crystal & symmetry & functional & energy of formation [eV per atom] \\
\hline
WCo & Pmma, No. 51 & HSE06 & 0.51 \\
Ba$_{2}$Au$_{4}$InSi$_{3}$ & P-4m2, No. 115 & PET-OMat-S (machine-learned potential) & -0.46 \\
Sr$_{2}$MgAl$_{3}$ & Cm, No. 8 & vdW-DF3-opt1 & -0.26 \\
Sr$_{2}$Ga$_{2}$O$_{5}$ & Immm, No. 71 & PBEsol & -2.20 \\